Calculated properties

## Ru2AlGe (P4/mmm)
r2SCAN results
position of the reflectivity dip: 740 nm
minimum reflectance of the dip: 22 %

## DyNiC2 (Amm2)
r2SCAN results
position of the reflectivity dip: 430 nm
minimum reflectance of the dip: 32 %

## CaYGa2Al2 (P-3m1)
r2SCAN results
position of the reflectivity dip: 470 nm
minimum reflectance of the dip: 35 %

## Mg3CuAl3Si2 (P-62m)
r2SCAN results
position of the reflectivity dip: 560 nm
minimum reflectance of the dip: 57 %

## La2IrPdP2O2 (P-4m2)
r2SCAN results
position of the reflectivity dip: 690 nm
minimum reflectance of the dip: 11 %

## Ba2PdAgAl6 (R-3m)
r2SCAN results
position of the reflectivity dip: 480 nm
minimum reflectance of the dip: 54 %

## K2URuO6 (Fm-3m)
r2SCAN results
position of the reflectivity dip: 610 nm
minimum reflectance of the dip: 17 %

## BaCa5Zn6 (Cmmm)
r2SCAN results
position of the reflectivity dip: 630 nm
minimum reflectance of the dip: 56 %